1. NbV2 [P6_3/mmc, No. 194]: r2SCAN calculated band gap 0.00 eV
2. Ni6PdPt [P4/mmm, No. 123]: HSE06 calculated band gap 0.00 eV
3. Cs2BaPu3O12 [P-1]: HSE06 calculated band gap 2.68 eV
4. K2AcReO6 [Fm-3m, No. 225]: HSE06 calculated band gap 3.01 eV